{"compound": "Mg1 Ni1 O2", "space_group": "I4_1/amd, tetragonal", "system": "+2% (001) biaxial strain", "method": "OFR2", "remark": "not the ground state", "net magnetization [μB/atom]": 0.50}
{"compound": "CaNi4O8", "space_group": "R-3m", "system": "-0.5% uniaxial strain along [0001]", "method": "hybrid DFT (HSE06)", "net magnetization [μB/atom]": 0.15}